Calculated properties

* NaLuO2 (space group I41/amd): MACE-MPA-0 (machine-learned potential) arithmetic mean of the Voigt and Reuss shear moduli 65.84 GPa, Hill Young's modulus E_H 162.3 GPa, elastic tensor component C11 222.7 GPa, elastic tensor component C12 99.33 GPa, elastic tensor component C13 57.64 GPa, elastic tensor component C33 110.6 GPa
* L11 silver antimony ditelluride(112̄0) slab, 6.4 Å film: DFT (PBEsol) N(E) within ~0.2 eV of E_F 0.442 states/eV per atom
* HgMnSeTe(112̄0) slab (space group P3m1), 6.6 Å film: HSE06 hybrid DFT (remark: not the ground state; doubtful: this k-mesh is coarse for a metal) valence band maximum below the vacuum level 5.6 eV
* SSeTi, 2D slab: DFT-LDA (remark: doubtful) valence band maximum below the vacuum level 6.4 eV
* gupeiite (triiron silicide), (110) slab, 7.9 Å film: DFT (PBE) work function 4.8 eV
* CuPt-ordered GaInSb₂(112̄0) slab, 8.9 Å film: DFT (PBEsol) computed band gap 0.6 eV; vs measured: bulk Ga0.5In0.5Sb (alloy, F-43m): band gap 0.34 eV
* HfZrO4 (space group Pc), (010) surface, 10.5 Å film: r2SCAN meta-GGA γ_surf 1.5 J m⁻²
* SnO2, In substituting for Sn in a sheet, 14.3% In: PBE+D3(BJ) net spin magnetic moment per cell 1 μ_B, max. atomic spin moment m_s 0.160 μ_B
* AsO₈PSc₂ (space group I4̄m2): TASK directional harmonic mean hole mass ⟨1/m_h*⟩⁻¹ 3.074 m_0
* Ag₆AsCa₆P₄Sb (space group P6̄): DFT (PBEsol) E_f -0.8 eV/atom
* Cs4Br3Cl (space group Im-3m): PET-OMat-S (machine-learned potential) arithmetic mean of the Voigt and Reuss shear moduli 6.68 GPa, Hill Young's modulus E_H 17.06 GPa, maximum zone-centre vibrational frequency of the computational cell 76.61 1/cm, ΔE_mix vs. Pm3̄m CsCl and Pm3̄m CsBr 4.844 meV atom⁻¹, ν_VRH 0.277, aggregate compressional wave velocity V_P 2.308 km s⁻¹
* AlGa3N4 (space group Cm), (010) surface, 6.4 Å film: PET-MAD-S 1.6 (machine-learned potential) γ_surf 2.0 J m⁻²
* NaC (space group I41/acd), (110) surface, 11.8 Å film: AM05 valence band maximum below the vacuum level 4.6 eV
* InGaAsSb (space group Pmm2), (100) surface, 19.7 Å film: PET-MAD-S 1.6 (machine-learned potential) γ_surf 0.5 J m⁻²
* Zr4CN3 (space group Pm-3m): DFT (PBE) arithmetic mean of the Voigt and Reuss shear moduli 156.5 GPa, Hill Young's modulus E_H 387.0 GPa, ΔE_mix vs. Fm3̄m ZrN and Fm3̄m ZrC -29.02 meV atom⁻¹
* AuIn₄Pt(112̄0) slab (space group R3̄m), 7.0 Å film: DFT (PBE) average nearest-neighbour interatomic distance 2.790 Å, slab thickness between the outermost nuclei 5.065 Å, minimum distance between any two atoms 2.729 Å
* SnPbS2 (space group P4/mmm): r2SCAN meta-GGA unit-cell edge length a 4.173 Å, lattice parameter c 5.901 Å
* gamma-Y2Si2O7 (space group P21/c), (010) surface, 10.8 Å film: AM05 electron affinity χ 1.8 eV
* Si3Ge5 (space group P-43m), neutral Si interstitial, 32-atom cell: r2SCAN meta-GGA max. displacement of host atoms 0.094 Å
* Co3NiSi4 (space group P21), (001) surface, 8.9 Å film: DFT (PBE) γ_surf 1.4 J m⁻²
* CdMgSSe (space group P3m1): HSE03 computed band gap 2.6 eV
* LiCl (space group P63mc), (11-20) surface, 5.9 Å film: PET-MAD-S 1.6 (machine-learned potential) γ_surf 0.3 J m⁻²
* Ga₂SeTe (space group P3m1): PBE+D3(BJ) (remark: without LO-TO splitting) highest optical phonon frequency at Γ 294 1/cm
* MgO₂Zn (space group P4/mmm), oxygen-site nitrogen (NO) (next to 4 Mg and 2 Zn), 1 in 16: revPBE+U net spin magnetic moment per cell 1 μ_B, max. atomic spin moment m_s 0.408 μ_B